rev-vdW-DF2 gives a 2D sheet of NiIBr (R3m, #160) (4 layers thick) a largest spin moment on one atom of 1.264 μB.
r2SCAN gives the (10-10) surface of WN (P63mc) (10.0 Å film) (remark: doubtful: the cells may differ in a second way, such as a distortion that only some of them made, so their differences needn't come from the stated change) a mean distance to the nearest neighbour of 1.988 Å, a distance between the film's outermost nuclei of 8.731 Å and a shortest distance between two atoms of 1.953 Å.
rigid-ion Morse (force field) gives anatase-type ZrO2(001) surface (I41/amd, #141) (8.0 Å thick) a surface energy of 1.69 J/m2. When ZrO2 (monoclinic, P21/c) is measured, the mean surface energy is 2.9 J/m² (surface enthalpy, hydrated surface, averaged over facets, calorimetry on nanoparticles).
LDA predicts that the (10-10) surface of Hf2CN (P-3m1) (11.0 Å film) (remark: doubtful: it includes the strain energy of another functional's geometry) has a surface energy of 3.08 J/m2.
revPBE gives the (010) surface of HfTiSi2 (Pmc21) (10.2 Å film) a work function of 3.82 eV.
r2SCAN gives Zn substituting for As in Fe4AsP (P4mm) (12.5% Zn) (remark: not the ground state) a density of states within about 0.4 eV of the Fermi level of 0.859 states/eV per atom, a spin polarisation near the Fermi level of -34.11 %, a net spin moment of the cell of 72.31 μB and a largest spin moment on one atom of 2.748 μB.
PBEsol gives HfWO4(010) surface (Cmmm, #65) (13.9 Å thick) a mean distance to the nearest neighbour of 1.996 Å, a distance between the film's outermost nuclei of 13.12 Å and a shortest distance between two atoms of 1.905 Å.
LDA gives Ba2IrO4(001) surface (I4/mmm, #139) (13.1 Å thick) a mean distance to the nearest neighbour of 2.189 Å, a distance between the film's outermost nuclei of 10.58 Å and a shortest distance between two atoms of 1.981 Å.
rev-vdW-DF2 gives a neutral Se vacancy (site 4 of 4) in W3MoSe8 (Pmm2) (24-atom cell, from the pure elements) a defect formation energy of 3.06 eV.
LDA gives neutral Sr_Ca in Sr2CaF6 (P-3m1, #164) (36-atom simulation cell) a calculated widest gap near the Fermi level of 6.931 eV and a calculated gap between filled and empty levels of 6.931 eV.
PBEsol predicts that GaBP2 (P3m1, #156) has a volume of 15.5 Å³/atom.
PET-OMat-S (machine-learned potential) predicts that a neutral S vacancy in Mo2SSe3 (P3m1) (24-atom cell, from the pure elements) (remark: doubtful: it includes the strain energy of another functional's geometry) has a defect formation energy of 3.00 eV.